The (010) surface of Ta2O5 (Cmmm) (19.5 Å film) was studied in PET-OMat-S (machine-learned potential), where its surface energy per unit area equals 0.6 J/m2.